| Compound | Case | Functional | Remark | Energy of formation for charge state +1 [eV] |
|---|---|---|---|---|
| chlorine-on-oxygen substitutional defect in InGaZnO4 (amorphous, low density, 4.75 g/cm³) | O site coordinated by one Ga (1.88 Å), two In (2.10, 2.22 Å) and one Zn (2.48 Å) in the pristine host, Fermi level at CBM, relative to ½Cl2 and ½O2 | r2SCAN | a learned potential made the glass; not checked against measurements; one site in one model; may include the glass's own relaxation | 1.68 |